Simulation summary

the gas-phase reaction Ge(NMe2)4 → GeH(NMe2)3 + MeN=CH2 / ωB97M(2)//PBE0-D3(BJ) (remark: not checked against measurements) / reaction enthalpy at 298 K 116.5 kJ/mol